Computed values

At the HSE level, F6 K1 Nb1 Rb1 in P-31c shows a theoretical energy band gap of 2.5 eV.

According to HSE, K1 Se2 Yb1 in R-3m has a theoretical energy band gap of 1.6 eV.

According to HSE, Cl2 In1 O2 Sc1 in Pmm2 has a theoretical energy band gap of 4.8 eV.

According to HSE, K2PdBr2Cl2 in Cmmm has a theoretical energy band gap of 2.5 eV.

At the r²SCAN level, Ba1 H8 Mg2 Mn1 in P42/mmc shows a theoretical energy band gap of 0.7 eV.

Experiment gives LaIrAs (I41md) a band gap of 0 eV (a metal, no gap). At the r²SCAN level, LaIrAs in P63/mmc shows a theoretical energy band gap of 0.0 eV.

According to r²SCAN, RbK2HgF6 in P21/c has a theoretical energy band gap of 0.5 eV.

At the r²SCAN level, Al2 Fe3 Nb1 in C2/m shows a theoretical energy band gap of 0.0 eV.